{"formula": "HfO2:(La,F) in the polar Pca2₁ phase, 12.5% cation-site La and 6.25% anion-site F", "case": "zero stress, single Hf28La4O60F4 SQS, homogeneous polarization switching via Pbcm, O ions crossing the cation planes", "xc": "r2SCAN", "remark": "not checked against measurements", "switching barrier Eb [meV per formula unit]": 158.1, "E_reversed − E_initial (dopants fixed in place) [meV per formula unit]": 20.9, "c-axis spontaneous polarization, half the polarization change on switching [μC/cm2]": 66.2}
{"formula": "Mg-Ti co-doped wurtzite AlN with 4.17% Mg and 4.17% Ti on the cation sites", "case": "stress-free, single Al44Mg2Ti2N48 special quasirandom structure, collective polarization reversal through the hexagonal-BN-like intermediate", "xc": "r2SCAN", "remark": "not checked against measurements", "switching barrier Eb [meV per formula unit]": 195.2, "E_reversed − E_initial (dopants fixed in place) [meV per formula unit]": 1.8, "c-axis spontaneous polarization, half the polarization change on switching [μC/cm2]": 132.2}
{"formula": "polar Pca2₁ phase of ZrO2 with 6.25 cat.% Mn and compensating vacancies on 3.12% of O sites", "case": "zero stress, single Zr30Mn2O62 SQS, homogeneous polarization switching via Pbcm, O ions crossing the cation planes", "xc": "r2SCAN+rVV10", "remark": "not checked against measurements", "switching barrier Eb [meV per formula unit]": 121.4, "E_reversed − E_initial (dopants fixed in place) [meV per formula unit]": 0.1, "c-axis spontaneous polarization, half the polarization change on switching [μC/cm2]": 63.8}
{"formula": "polar orthorhombic (Pca21) ZrO2 with Ce on 12.5% of the cation sites, with the dopants clustered on neighbouring sites", "case": "stress-free, Zr28Ce4O64 cell, uniform polarization reversal through the tetragonal structure", "xc": "r2SCAN", "remark": "not checked against measurements", "switching barrier Eb [meV per formula unit]": 22.0, "E_reversed − E_initial (dopants fixed in place) [meV per formula unit]": 0.0, "c-axis spontaneous polarization, half the polarization change on switching [μC/cm2]": 45.0}
{"formula": "ZrO2:(In,Nb) in the polar Pca2₁ phase, on 6.25% and 6.25% of cation sites respectively", "case": "σ = 0, Zr28In2Nb2O64 SQS (one configuration), homogeneous P reversal through P4_2/nmc", "xc": "PBEsol", "remark": "not checked against measurements", "switching barrier Eb [meV per formula unit]": 37.5, "E_reversed − E_initial (dopants fixed in place) [meV per formula unit]": -0.8, "c-axis spontaneous polarization, half the polarization change on switching [μC/cm2]": 54.2}
{"formula": "polar Pca2₁ phase of ZrO2 with 6.25 cat.% In and compensating vacancies on 1.56% of O sites", "case": "0 GPa, one Zr30In2O63 quasirandom supercell, lowest of the unconstrained ferroelectric switching paths found, 32 formula units", "xc": "PBEsol", "remark": "not checked against measurements", "switching barrier Eb [meV per formula unit]": 28.7}
{"formula": "wz-AlN with a cation-site In concentration of 8.33%", "case": "(0001) film, in-plane biaxial strain -3%, a single quasi-random Al44In4N48 configuration, best (lowest) unconstrained path found for reversing P in 48 f.u.", "xc": "HSE06 on r2SCAN+rVV10 geometries", "remark": "not checked against measurements", "switching barrier Eb [meV per formula unit]": 100.0}
{"formula": "polar orthorhombic ZrO2 with Ti substituting for 6.25% of the cations", "case": "uniform cation-plane-crossing switching path through Pbcm (oxygen crosses), (111) film, ε_biax = +2%, one quasirandom Zr30Ti2O64 cell", "xc": "HSE06 on r2SCAN+rVV10 geometries", "remark": "not checked against measurements", "switching barrier Eb [meV per formula unit]": 183.0}
{"formula": "polar orthorhombic (Pca21) ZrO2 with Cr on 6.25% of the cation sites and compensating vacancies on 1.56% of the O sites", "case": "stress-free, one quasi-random Zr30Cr2O63 cell, uniform polarization reversal with the polar and spacer layers swapping roles", "xc": "LDA", "remark": "not checked against measurements", "switching barrier Eb [meV per formula unit]": 32.4, "E_reversed − E_initial (dopants fixed in place) [meV per formula unit]": 16.8, "c-axis spontaneous polarization, half the polarization change on switching [μC/cm2]": 48.8}
{"formula": "polar orthorhombic Hf0.5Zr0.5O2 with Ce substituting for 6.25% of the cations", "case": "(111) film, in-plane biaxial strain -3%, a single quasi-random Hf15Zr15Ce2O64 configuration, best (lowest) unconstrained path found for reversing P in 32 f.u.", "xc": "HSE06 on r2SCAN+rVV10 geometries", "remark": "not checked against measurements; the path passes a structure below both polar states", "switching barrier Eb [meV per formula unit]": 4.6}
{"formula": "polar Pca2₁ phase of Hf0.5Zr0.5O2 with 6.25 cat.% Y and compensating vacancies on 1.56% of O sites", "case": "(001) film, in-plane biaxial strain -3%, a single quasi-random Hf15Zr15Y2O63 configuration, best (lowest) unconstrained path found for reversing P in 32 f.u.", "xc": "HSE06 on r2SCAN+rVV10 geometries", "remark": "not checked against measurements; the path passes a structure below both polar states", "switching barrier Eb [meV per formula unit]": 26.1}
{"formula": "wurtzite ZnO", "case": "(0001) film at -2% biaxial strain, lowest unconstrained path found for polarization reversal in 48 formula units", "xc": "HSE06 on r2SCAN+rVV10 geometries", "remark": "not checked against measurements", "switching barrier Eb [meV per formula unit]": 67.6}